Al3CoO6 (R3, #146) by HSE06 -> computed Eg 4.8 eV
Ca5P8 (C2/m, #12) by r2SCAN+rVV10 -> total magnetic moment per atom 0.0 μ_B/atom
H3KLi2O3 (P2_1/m, #11) by r2SCAN+rVV10 -> average volume per atom 9 Å³/atom
Ba(C6H4O2N)(NO3) (P-1, #2) by r2SCAN+rVV10 -> bulk elastic modulus 27 GPa
Mn7O12Sm (Im-3, #204) by r2SCAN -> shear elastic modulus 82 GPa, elastic modulus (E) 219 GPa
CdMgSSe (P3m1, #156) by r2SCAN+rVV10 -> mass density 4.05 g/cm³, energy above the convex hull of competing phases 64 meV atom⁻¹, crystal binding energy relative to isolated atoms 3.38 eV per atom
Al3Sb3Ti10 (Fmm2, #42), (0 1 0) slab by r2SCAN -> surface energy γ 1.7 J m-2
ScTaC2 (R-3m) by r2SCAN -> total magnetic moment per atom 0.0 μ_B/atom
NbNi12Sb3 (Pmm2), (301) surface, no spin by r2SCAN -> surface energy γ 1.6 J m-2
F7KSc2 (Cmmm, #65) by r2SCAN+rVV10 -> shear elastic modulus 39 GPa, elastic modulus (E) 103 GPa
CaO9V4 (P4/n, #85) by r2SCAN+U+rVV10 -> bulk elastic modulus 67 GPa
Se5Ti (Cmcm, #63) by r2SCAN -> average volume per atom 26 Å³/atom